First-principles data

Si0.5Ge0.5(100)-(2×1), with one H on each dimer atom, etch step (*Ge)2(*SiH)GeH + HF(g) → (*Ge)(*SiH)GeHF + *GeH (HF breaking the Ge-Ge back bond), 1.22 nm² cell | RPBE//r²SCAN+rVV10 (remark: not checked against measurements; one random arrangement of the alloy) | reactant adsorption energy before reaction (negative means binding): 0.05 eV | reaction energy referenced to the separated reactants: 0.60 eV
amorphous SiO₂ surface with a coverage of 4.1 OH/nm², etch step (*O)3SiF + CH2F2(g) → (*O)2SiF2 + *OCH2F (CH2F2 breaking the Si-O back bond), fourfold-coordinated Si, initially 1.58 Å from F and 1.60/1.61/1.63 Å from its O neighbors, 1.63 Å bond dissociates, 1.45 nm² simulation cell | r²SCAN+rVV10 (remark: not checked against measurements; one patch of a glass that a learned potential made; one site of one small amorphous model; the reference surface relaxed to a lower form; the surface is metastable, as it has a lower form) | E_ads of the reactant (negative if bound): -0.42 eV | ΔE_rxn from isolated reactants to product: -1.37 eV | reaction energy from separated reactants to product at the most favorable site found: -1.52 eV
fluorinated monoclinic ZrO2(-111), with 18.0 F per nm², ligand transfer F* + SiCl4 → Cl* + SiFCl3, which hands Cl to a top Zr atom (originally bonded to 5 F and 3 O), 1.33 nm² cell | r²SCAN+rVV10 (remark: not checked against measurements; the starting site has a lower form; the surface is metastable, as it has a lower form) | reactant adsorption energy before reaction (negative means binding): -0.45 eV | energy change of reaction, separated reactants to products after desorption: -0.14 eV | energy of the adsorbed product state with respect to the separated reactants: -0.07 eV
β-Si₃N₄(0001) surface with 6.0 OH groups and 6.0 NH groups per nm², etch step (*N)2(*NH)Si(OH) + HCl(g) → (*N)(*NH)SiCl(OH) + *NH (HCl breaking the Si-N back bond (to *N)), computational cell spanning 1.50 nm² in the surface plane | HSE06-D3(BJ)//r²SCAN+rVV10 with a ωB97M-V cluster correction (remark: not checked against measurements; the surface is metastable, as it has a lower form) | E_ads of the reactant (negative if bound): -0.34 eV | ΔE_rxn from isolated reactants to product: 0.48 eV
otherwise H-covered Si(001)-(2×1) with SB steps (rebonded), reaction Si2H6(g) → SiH3* + SiH3* (dissociative adsorption) at two neighbouring rebonded atoms at a step's foot (bare Si and bare Si), cell cross-section 4.73 nm² parallel to the surface | HSE06-D3(BJ)//r²SCAN+rVV10 (remark: not checked against measurements) | reactant adsorption energy (negative if bound): -0.59 eV | energy of reaction, from isolated reactants to product: -2.96 eV
a-Al₂O₃ surface, F surface density 7.2 nm⁻², ligand transfer F* + TiCl4 → Cl* + TiFCl3, which hands Cl to a top Al atom (originally bonded to 2 O and 2 F), simulation cell with a 1.11 nm² cross-section parallel to the surface | HSE06-D3(BJ)//r²SCAN+rVV10 (remark: not checked against measurements; one patch of a glass that a learned potential made; the surface is metastable, as it has a lower form) | reactant adsorption energy before reaction (negative means binding): -0.90 eV | energy change of reaction, separated reactants to products after desorption: -0.02 eV | energy of the adsorbed product state with respect to the separated reactants: -1.03 eV | desorption energy of the product molecule: 1.01 eV
Ge(100)-(2×1), with one OH and one H on each dimer, and every OH on the same side of the row, reaction O-H* + ZrCl4 → O-ZrCl3* + HCl (first ligand exchange), 1.28 nm² cell | RPBE//r²SCAN+rVV10 (remark: not checked against measurements) | reactant adsorption energy (negative if bound): -0.11 eV | energy change on going from the separated reactants to the separated products: 0.36 eV | pre-desorption reaction energy, from separated reactants to adsorbed products: 0.43 eV | desorption energy E_des (gaseous product): -0.07 eV
Mo(110) clean surface, reaction Si2H6 → SiH3* + SiH3* (dissociative adsorption), cell cross-section 1.12 nm² parallel to the surface | RPBE//r²SCAN+rVV10 (remark: not checked against measurements) | reactant adsorption energy (negative if bound): -3.23 eV | energy of reaction, from isolated reactants to product: -3.50 eV
amorphous HfF₄ (a-HfF₄), ligand transfer F* + BCl3 → Cl* + BFCl2, which hands Cl to a top Hf atom (originally bonded to 6 F), simulation cell with a 1.39 nm² cross-section parallel to the surface | RPBE//r²SCAN+rVV10 (remark: not checked against measurements; one site of one small amorphous model) | reactant adsorption energy before reaction (negative means binding): 0.47 eV | energy change of reaction, separated reactants to products after desorption: -0.21 eV | energy of the adsorbed product state with respect to the separated reactants: 0.41 eV | desorption energy of the product molecule: -0.61 eV
otherwise H-terminated 4H-SiC(000-1) with bilayer steps, reaction AlCl3(g) → AlCl2* + Cl* (dissociative adsorption) at two neighbouring atoms of a step's edge (bare Si and bare Si), cell cross-section 2.62 nm² parallel to the surface | HSE06-D3(BJ)//r²SCAN+rVV10 (remark: not checked against measurements; a structure isn't fully relaxed; its electronic state is in doubt) | reactant adsorption energy (negative if bound): -3.75 eV
clean Si(001)-2×1, with one Ga atom just under the site, reaction PH3(g) → PH2* + H* (dissociative adsorption) at the two atoms of one dimer (bare Si and bare Si), 2.36 nm² cell | HSE06-D3(BJ)//r²SCAN+rVV10 (remark: not checked against measurements; the adsorbed state is at another site) | reactant adsorption energy (negative if bound): -1.43 eV
β-ZrF4(100) with one added ZrF4 unit, ligand transfer F* + Hacac → acac* + HF, which hands acac to the added Zr atom (originally bonded to 6 F), 1.54 nm² cell | HSE06-D3(BJ)//r²SCAN+rVV10 (remark: not checked against measurements) | reactant adsorption energy before reaction (negative means binding): -1.49 eV | energy of reaction from isolated reactants to desorbed products, with the surface in its most stable structure found: -0.90 eV
AlN(10-10) with NH₂ on every surface Al and H on every surface N, one per atom, reaction N-H* + ZrCp(NMe2)3 → N-Zr(C5H5)(NMe2)2* + HNMe2 (first ligand exchange), cell cross-section 0.93 nm² parallel to the surface | HSE06-D3(BJ)//r²SCAN+rVV10 (remark: not checked against measurements) | reactant adsorption energy (negative if bound): -0.99 eV | energy change on going from the separated reactants to the separated products: -0.62 eV | reaction energy for the lowest-energy site found, between separated reactants and separated products: -0.75 eV | pre-desorption reaction energy, from separated reactants to adsorbed products: -0.28 eV
clean Ge₀.₈₇₅Sn₀.₁₂₅(001)-(2×1) at the in-plane lattice constant of Ge (−1.9% strain), reaction Si2H6(g) → Si2H5* + H* (dissociative adsorption) at the two atoms of one dimer (bare Ge and bare Ge), cell cross-section 2.56 nm² parallel to the surface | HSE06-D3(BJ)//r²SCAN+rVV10 (remark: not checked against measurements; one random arrangement of the alloy) | reactant adsorption energy (negative if bound): -0.74 eV | energy of reaction, from isolated reactants to product: -1.90 eV
(111) SrF₂, ligand transfer F* + Al(CH3)3 → CH3* + AlF(CH3)2, which hands CH3 to a top Sr atom (originally bonded to 7 F), simulation cell with a 1.29 nm² cross-section parallel to the surface | r²SCAN+rVV10 (remark: not checked against measurements) | reactant adsorption energy before reaction (negative means binding): -1.82 eV
bare HfO₂(-111) in the monoclinic phase, reaction SiMe2(NMe2)2 → SiMe2(NMe2)* + NMe2* (dissociative adsorption), cell cross-section 1.31 nm² parallel to the surface | r²SCAN+rVV10 (remark: not checked against measurements) | reactant adsorption energy (negative if bound): -1.97 eV | energy of reaction, from isolated reactants to product: -2.01 eV | reaction energy at the most stable site found, from separated reactants to product: -2.56 eV
clean NiO(100), etch step *Ni + *OH + HBr(g) → *Ni-Br + H2O(g) (HBr turning OH into H2O; once the site has reacted with 1 HBr), simulation cell with a 1.38 nm² cross-section parallel to the surface | RPBE//r²SCAN+rVV10 (remark: not checked against measurements; no Hubbard U) | reactant adsorption energy before reaction (negative means binding): -0.07 eV | energy change of reaction, separated reactants to products after desorption: -0.62 eV | energy of the adsorbed product state with respect to the separated reactants: 0.06 eV
clean (2×2)-reconstructed GaN(000-1) with gallium adatoms, reaction H2(g) → H* + H* (dissociative adsorption; H goes to the N rest atom and H to the Ga adatom) at an adatom and the nearest rest atom (bare Ga and bare N), cell cross-section 1.05 nm² parallel to the surface | HSE06-D3(BJ)//r²SCAN+rVV10 (remark: not checked against measurements) | reactant adsorption energy (negative if bound): -0.14 eV | energy of reaction, from isolated reactants to product: -3.08 eV
fluorine-passivated β-Ga₂O₃(010) with 11.6 fluorine atoms per nm², ligand transfer F* + BCl3 → Cl* + BFCl2, which hands Cl to a top Ga atom (originally bonded to 3 F and 2 O; already with 2 Cl in place of as many F), simulation cell with a 1.37 nm² cross-section parallel to the surface | ωB97M-V//r²SCAN+rVV10 (remark: not checked against measurements; the surface is metastable, as it has a lower form) | reactant adsorption energy before reaction (negative means binding): -1.15 eV
hydroxylated hexagonal La2O3(0001), with 10.0 OH per nm², reaction O-Hf(C5H5)(NMe2)2* + H2O → O-Hf(C5H5)(NMe2)(OH)* + HNMe2 (co-reactant's ligand exchange; following O-H* + HfCp(NMe2)3 → O-Hf(C5H5)(NMe2)2* + HNMe2; the grafted Hf is bonded to one O and one OH of the surface), 1.20 nm² cell | r²SCAN+rVV10 (remark: not checked against measurements) | reactant adsorption energy (negative if bound): -0.84 eV | pre-desorption reaction energy, from separated reactants to adsorbed products: -0.63 eV